| Crystal | Symmetry | Method | Result |
|---|---|---|---|
| intermetallic MnNiCu2 | P4/mmm | DFT-r2SCAN | magnetisation 1.17 T; spin polarisation at Fermi level -3 % |
| calcium cobalt arsenide (CaCo4As12) | Im-3 | DFT-r2SCAN | magnetisation 0.078 T; spin polarisation at Fermi level 67 % |
| potassium sodium manganese chloride (K2NaMnCl6) | I4/m | r²SCAN+U+rVV10 | magnetisation 0.19 T |
| Ag1 B3 F12 | R3c | DFT-r2SCAN | magnetisation 0.11 T |
| rubidium europium copper chloride (Rb2EuCuCl6) | I4/mmm | r²SCAN+rVV10 | magnetisation 0.25 T; spin polarisation at Fermi level 100 % |
| intermetallic La5Rh3Ga2 | I213 | DFT-r2SCAN | magnetisation 0.040 T; spin polarisation at Fermi level 12 % |
| Ni5Pt | Amm2 | DFT-r2SCAN | magnetisation 0.70 T; spin polarisation at Fermi level -77 % |
| intermetallic Zr2MnRh | P4/mmm | DFT-r2SCAN | magnetisation 0.34 T; spin polarisation at Fermi level -23 % |